rhombohedral RbEuS$_{2}$(11-20) surface in R-3m, 4.1 Å thin film | HISS (remark: doubtful: this k-mesh is coarse for a metal) | ionization energy 5.6 eV
BaO3 in Aea2, (010) surface, 3.6 Å film | HSE06 | ionization energy 5.1 eV
monoclinic NbS$_{2}$Br$_{2}$ in C2/m, two-dimensional crystal, layer count 2 | LDA | ionization energy 5.8 eV
trigonal Na$_{2}$CdSTe(11-20) surface in P3m1, 9.1 Å thin film | PBEsol | ionization energy 4.7 eV
monoclinic GeSi$_{5}$(010) surface in P2$_{1}$/m, H-capped slab of thickness 7.7 Å | PBEsol | ionization energy 4.7 eV
Ti2Pt3S5Se5 in Cm, sheet, 1 layer | r²SCAN+D3(BJ) (remark: doubtful) | ionization energy 6.0 eV
CaLa2ZrO6 in R-3, (10-10) surface, 6.9 Å film | HSE06 | ionization energy 6.0 eV
rhombohedral NaLuPo$_{2}$(11-20) surface in R-3m, 4.4 Å thin film | r2SCAN | ionization energy 5.3 eV